* 1T-hafnium disulphide in P-3m1, trigonal, substitutional beryllium on the hafnium site, with the pure elements as reservoirs: r2SCAN+rVV10 with HSE06 band edges (remark: not checked against measurements) ΔHf (EF = E_VBM + Eg/2) 4.91 eV, preferred defect charge q with the electron chemical potential at mid-gap -2 e
* B-niobium(V) oxide, substitutional nitrogen on the oxygen site, on the 8f site with 2 Nb neighbours at a mean 1.94 Å: r²SCAN (remark: this charge state isn't settled) nitrogen Bader net charge at a total defect charge of +7 0.95 e, nitrogen Bader net charge at a total defect charge of +5 0.61 e, nitrogen Bader net charge at a total defect charge of +2 -0.34 e, nitrogen Bader net charge at a total defect charge of -1 -1.22 e
* Ru substituting for Al at the Σ5 (210)[001] symmetric tilt grain boundary in CsCl-type NiAl, one solute atom per 0.73 nm²: RPBE (remark: not checked against measurements) solute segregation energy to the energetically preferred site from a substitutional site in bulk NiAl (negative if bound) -1.06 eV
* dissociation of adsorbed Al(N(CH3)2)2(EtCp) into Al(N(CH3)2)(EtCp) and N(CH3)2, both adsorbed, on Al-terminated Ni2Al3(10-11): harmonic transition-state theory on r2SCAN+rVV10//rev-vdW-DF2 (remark: the same calculation in rev-vdW-DF2 missed its lab check on barriers; an adsorbate's ring lies on the surface, and has nearly left its metal; the barrier may be far too high, as the path may not begin at the reactant's lowest pose) log₁₀ of the forward rate constant kf (s⁻¹) at 200 °C 4.8, log₁₀ of the forward rate constant kf (s⁻¹) at 300 °C 6.4, log₁₀ of the forward rate constant kf (s⁻¹) at 400 °C 7.5
* aluminum nitride, substitutional potassium on the aluminum site, net spin 0 μB at charge +2 and 1 μB at charge +1: r2SCAN + one-dimensional multiphonon theory with HSE06 coupling (remark: the spin is unsure; may be a broken-symmetry spin state; the carrier changes its orbital on the way; such values missed their lab check badly, and real capture can be far faster) hole capture cross-section σp at 300 K via direct multiphonon emission, defect charge q = +1 before capture 3.3e-19 cm²
* bare HfO2(-111) in the monoclinic phase, reaction SiH3(NiPr2) → SiH3* + NiPr2* (dissociative adsorption), 1.31 nm² cell: HSE06-D3(BJ)//r2SCAN+rVV10 (remark: not checked against measurements) energy change on reactant adsorption (adsorbed minus separated) -1.62 eV, E_rxn of the product vs. separated reactants -1.56 eV, ΔE_rxn relative to the separated reactants, best site found -1.79 eV
* silicon, boron-iron pair (B_{Si}–Fe_{i}), charge +1, Cs but nearly C3v symmetry, local vibrational mode: the 2nd highest of 2: PBEsol at r2SCAN's lattice harmonic vibrational frequency (64-site supercell, single k-point) 553 cm⁻¹
* BiSbTe3 in P2/m, Ni on Bi's site, an ordered alloy: HSE06 nearest-neighbour Ni–Te distance, charge state -1 2.76 Å, off-centre displacement of the Ni atom at charge -1 0.21 Å, nearest-neighbour Ni–Te distance, charge state -2 2.54 Å, off-centre displacement of the Ni atom at charge -2 0.84 Å
* Si(OEt)4 adsorbed on bare GaAs(110), coverage 0.74 per nm², intact: HSE06-D3//r2SCAN+rVV10 (remark: the same calculation in r2SCAN+rVV10 missed its lab check) adsorption energy (negative if bound) -1.46 eV
* adsorbate-free Ru(0001), band of the umbrella of CH3 bonded to C (4 modes per cell) at the reacting site after the step SiH3(NiPr2) → SiH3* + NiPr2*, 1.0 nm² cell: r2SCAN+rVV10 (remark: not checked against measurements; the product may have lower forms) infrared intensity per cell for polarization perpendicular to the surface 7.0 km/mol
* gaseous SO(OH), name: hydroxooxosulfur: G0W0@ωB97X-D3(BJ)//ωB97X-D3(BJ) (remark: not checked against measurements) ionization energy of occupied level 1, counted from the highest, degenerate levels grouped 9.2 eV, ionization energy of occupied level 2, counted from the highest, degenerate levels grouped 12.0 eV, ionization energy of occupied level 3, counted from the highest, degenerate levels grouped 12.5 eV, ionization energy of occupied level 4, counted from the highest, degenerate levels grouped 13.7 eV, ionization energy of occupied level 5, counted from the highest, degenerate levels grouped 14.1 eV, ionization energy of occupied level 6, counted from the highest, degenerate levels grouped 14.7 eV
* fourth transition state in the aqueous cleavage of the Si-O bond of SiF3-OZr(OH)3 (a cluster model of a silicate of Zr) by HF, 3 further explicit waters, etchant at 1 mol/L, associative path; at this point: H transfer: B3LYP-D4/C-PCM interatomic distance r(Si-O) for the bond to the departing group 1.821 Å, magnitude of the imaginary vibrational frequency 528 cm⁻¹
* amorphous In-Ga-Zn oxide (In:Ga:Zn = 5:1:3), O atom (bonded to 1 In, 1 Ga and 1 Zn; to 2 In, 1 Ga and 1 Zn without the defect; 3.50 Å from the defect) at interstitial H (charge -1; as a hydroxyl; nearest metals Zn at 2.5 Å, Zn at 2.8 Å, In at 2.8 Å, In at 2.8 Å and Zn at 2.8 Å): r²SCAN (remark: not checked against measurements; a learned potential made the glass; it may ionize in a larger cell; metals trap two of the electrons, and in HSE06 such forms are almost never as stable as charge +1; includes a lasting rearrangement of the glass; without the cell's charged background, about 0.2 eV higher per unit of positive charge; with the core hole its sign may differ) initial-state oxygen 1s core-electron binding energy minus its mean value in the film without defects 0.05 eV, defect-induced initial-state shift in the O 1s binding energy of the same atom 0.03 eV
* alpha-Ga2O3 in R-3c, La on Ga's site: DD-RSH-CAM (remark: this charge state isn't settled) nearest-neighbour La–O distance, charge state +3 2.22 Å, off-centre displacement of the La atom at charge +3 0.61 Å
* zinc(II) oxide, substitutional technetium on the zinc site, charge +3, spin 1, about C3v symmetry, nucleus: O with 4 Zn at 1.93 to 1.99 Å, 3.98 Å from the atom with the most spin, mean of 6 alike: r2SCAN on HSE06 geometries (remark: in a test radical the isotropic part was over 25% off the all-electron value) ¹⁷O Fermi contact term -1.69 MHz, ¹⁷O anisotropic hfi parameter (A∥ − a)/2 -0.42 MHz
* amorphous In2O3 (a-In2O3), O atom (neighbours In at 2.11 Å (which has 5 O), In at 2.14 Å (5 O), In at 2.33 Å (6 O), In at 2.39 Å (6 O); 2.53 Å from the defect) at an O vacancy (charge +2; the missing O was bonded to 3 In; nearest metals In at 2.3 Å, In at 2.3 Å, In at 2.6 Å, In at 3.0 Å and In at 3.5 Å), 1 eV broadening, energy scale calibrated to ZnO's measured peak: r2SCAN with a full core hole (remark: such values missed their lab check; a learned potential made the glass; includes a lasting rearrangement of the glass) rising-edge energy at 0.25 Mb in the O K-edge absorption spectrum 530.79 eV, O K-edge XAS centroid (528–548 eV) 538.20 eV, oxygen K-edge absorption peak energy (1st of 3 peaks) 534.1 eV, O K-edge NEXAFS peak energy (2nd peak out of 3) 539.0 eV, O K-edge absorption peak energy (3rd of 3 peaks) 542.4 eV